Task: estimate the GAM result for orthorhombic LuBiO3 (Pnma, #62).
Answer: calculated band gap 3.15 eV